Calculated properties

transition-state theory on HSE06-D3(BJ) on r2SCAN+rVV10 geometries run on 1H-MoS2 monolayer (free-standing) with two nearest-possible S vacancies on opposite faces, plus one Ar atom (remark: not checked against measurements; bonds of the sheet break open; new bonds form within the sheet; rough, by a factor of ten or more; no tunnelling) finished: log10 of the number of permeation-barrier crossings per pore per second from feed gas at 1 bar and 25 °C = -87.3, log10 of the number of permeation-barrier crossings per pore per second from feed gas at 1 bar and 400 °C = -35.4
r²SCAN run on In-Ga-O in the amorphous phase (In:Ga at. ratio 1:1), O atom (bonded to 2 In and 2 Ga at 1.92 to 2.39 Å), non-defective cell, melt-quench realization 8 (remark: such values missed their lab check; a learned potential made the glass) finished: ¹⁷O quadrupole coupling C_Q (eQV_zz/h) = 2.82 MHz, η (EFG) = 0.69
HSE run on HfO2/SiO2 on Si0.5Ge0.5(001) strained to Si, Si atom (bonded to 2 Si at 2.40 to 2.44 Å and 1 Ge at 2.46 Å; 0.0 Å from the defect's centre; 0.2 Å into the Si0.5Ge0.5 from the Si0.5Ge0.5/SiO2 interface at the channel's upper face) at a Si dangling bond (backed by two Si and one Ge) (charge -1; 0.2 Å into the Si0.5Ge0.5 from the Si0.5Ge0.5/SiO2 interface at the channel's upper face) in a stack (remark: one small model of the interface; the alloy is an ordered stand-in) finished: ground-state intrinsic atomic orbital (IAO) charge on the silicon atom = -0.27 e
r²SCAN run on Mo2C (space group Pbcn), ζ-Fe2N type, a < c < b, shear system (010)[001] with the other five stress components relaxed (remark: past the first instability in r2SCAN) finished: lowest Christoffel eigenvalue ρv² over all propagation directions at 21% shear strain = -10.7 GPa
r2SCAN with a full core hole run on low-density amorphous InGaZnO4 (5.24 g/cm³), O atom (neighbours Ga at 1.85 Å (which has 4 O), Zn at 1.95 Å (4 O), In at 2.01 Å (5 O)), pristine structure from quench run 6, 1 eV line broadening, absolute energy scale set by the measured peak of ZnO (remark: such values missed their lab check; a learned potential made the glass) finished: O K-edge onset energy (σ = 0.25 Mb) = 531.74 eV, absorption-weighted mean photon energy ⟨E⟩ at the O K edge from 528 to 548 eV = 538.58 eV, photon energy of the 1st of 3 absorption maxima at the oxygen K edge = 534.6 eV, hν at the 2nd of 3 O K-edge absorption maxima = 537.1 eV, energy position of peak 3 of 3 in the O K-edge absorption spectrum = 543.1 eV
r²SCAN run on Ti2AlN (space group P63/mmc), cadmium-on-titanium substitution (remark: not checked against measurements) finished: Cd impurity formation energy, referenced to bulk Cd and bulk Ti = 3.60 eV
rev-vdW-DF2 run on reaction Zr(CH3O)(MeCp)2(CH3)(g) + 4 SiH3Cl(g) → ZrSi2(s) + MeCpH(g) + cyclo[C(CH2)CHCHCHCH](g) + 2 SiCl2(g) + 1/2 C2H4(g) + HCHO(g) + 7 H2(g), MeCpH: 1-methylcyclopentadiene (remark: this method missed its lab check, putting depositions too far uphill) finished: reaction energy (electronic) = 6.83 eV, reaction free energy ΔG(T = 200 °C, p_i = 1 bar for each gas) = 1.55 eV, reaction free energy ΔG(T = 300 °C, p_i = 1 bar for each gas) = 0.59 eV, reaction free energy ΔG(T = 400 °C, p_i = 1 bar for each gas) = -0.36 eV
r2SCAN ΔSCF on HSE06 geometries run on Si4O5N2/Si(001), N atom (bonded to 3 Si at 1.70 to 1.74 Å; 2.4 Å from the defect's centre; 2.1 Å into the amorphous Si4O5N2 from the interface) at a Si dangling bond (backed by two N and one O) with added Cl (charge 0; 2.3 Å into the amorphous Si4O5N2 from the interface) in a stack (remark: atoms' shifts narrowly missed their lab check; one small model of the interface) finished: ΔBE (N 1s, same atom, with defect minus without) = 0.16 eV
r2SCAN on HSE06 geometries run on sinoite (Si2N2O), cobalt-on-silicon substitution, charge -2, spin 3/2, about C1 symmetry, nucleus: N with 2 Si at 1.65 Å and 1 Co at 1.96 Å, 1.96 Å from the atom with the most spin, the lower in isotropic coupling's size of 2 such (remark: the sign means little, as η is near 1) finished: ¹⁴N quadrupole coupling constant e²qQ/h = -1.15 MHz
r2SCAN molecular dynamics run on N/Cu(110) at a coverage of 5.6 atoms/nm², recoil ejection of N from the surface, 0.72 nm² slab at 0 K, outermost N with 4 bonds to substrate Cu, launched at 5.747 eV along the outward normal, single run finished: outward normal displacement of N at t = 6.21 fs = 0.54 angstrom, outward normal displacement of N at t = 13.36 fs = 1.07 angstrom, outward normal displacement of N at t = 21 fs = 1.50 angstrom, outward normal displacement of N at t = 34.05 fs = 2.03 angstrom, outward normal displacement of N at t = 50.71 fs = 2.51 angstrom, outward normal displacement of N at t = 73.17 fs = 3.00 angstrom
HSE run on Al2O3/In0.5Ga0.5As(001) stack (cation-terminated substrate), added Si atom (bonded to 1 O at 1.64 Å and 2 As at 2.39 to 2.52 Å; 0.5 Å into the In0.5Ga0.5As from the interface) at a Ga dangling bond (backed by two As and one O) with Si in place of the Ga (charge +1; spin moment 1 μB; 0.5 Å into the In0.5Ga0.5As from the interface) in a stack (remark: one small model of the interface; the alloy is an ordered stand-in; the defect has rebonded away from its first site) finished: ground-state intrinsic atomic orbital (IAO) charge on the silicon atom = 0.73 e
HSE06 on r2SCAN+rVV10 geometries run on (Li, B) co-doped layered hexagonal ZnO with 8.33% Li and 8.33% B on the cation sites, layers held flat, zero pressure, one Zn40Li4B4O48 SQS (remark: this method missed its lab check) finished: calculated electronic band gap (counting any defect levels) = 2.5 eV